Computed values

| Formula | Space group | Functional | Density [g/cm³] | Energy above competing phases [meV/atom] | Cohesive energy [eV/atom] |
|---|---|---|---|---|---|
| Eu3SnI8 | R-3m, no. 166 | r2SCAN+rVV10 | 5.14 | 10 | 3.37 |